crystal & case & method & remark & segregation energy from a substitutional site in bulk Mo (negative if bound) [eV] \\
\hline
Cu at the Σ5 (001) twist boundary in body-centred cubic Mo & on the most open Mo site of the GB, 1 solute/0.99 nm² & r2SCAN & this method missed its lab check & -0.47 \\